{"compound": "Al0.4375Ga0.5625P0.8125Sb0.1875/GaAsP (P content 62.5%) heterojunction, (001) orientation, at the in-plane lattice constant of GaAs0.375P0.625", "method": "HSE06 + spin-orbit coupling", "conduction band discontinuity ΔE_c (positive if higher in GaAs0.375P0.625) [eV]": 0.371, "valence band discontinuity ΔE_v (positive if higher in Al0.4375Ga0.5625P0.8125Sb0.1875) [eV]": 0.0570, "computed energy gap of Al0.4375Ga0.5625P0.8125Sb0.1875 [eV]": 1.61, "computed energy gap of GaAs0.375P0.625 [eV]": 2.04}